Calculated properties

## a-Si-N (34 at.% N, balance Si, mass density 2.657 g cm⁻³)
r2SCAN results
remark: a learned potential made the glass
ε(0): 13.5

## amorphous Si57Al23Ge20 oxide
r2SCAN+rVV10 results
remark: a learned potential made the glass
volumetric mass density: 2.641 g cm⁻³
Young's modulus of elasticity: 63.7 GPa
average cation coordination number: 4.05
average bond length d_avg: 1.678 Å
formation energy per atom: -2.71 eV/atom

## a-In0.37Si0.28Zn0.27Hf0.08O1.54
r2SCAN results
remark: a learned potential made the glass
ε(0): 11.5

## a-Ga0.3Mg0.3Al0.2Zn0.2O1.25
r2SCAN with HSE06's shift results
remark: a learned potential made the glass
refractive index at 633 nm: 1.780